DFT results

With DFT (PBEsol), we obtain for ZnTe (P6$_{4}$22) a wavenumber of the lowest-lying optical phonon at the Brillouin zone centre (negative if imaginary) of 50.10 cm⁻¹.